| Crystal | Symmetry | Case | Functional | Remark | Calculated VBM–CBM gap [eV] |
|---|---|---|---|---|---|
| GaCo4Ti | F-43m, #216 | constrained to the LuCo4Ga lattice | mBEEF | doubtful | 0.00 |
| InSiS3 | P-31m | - | DD-RSH-CAM | - | 2.50 |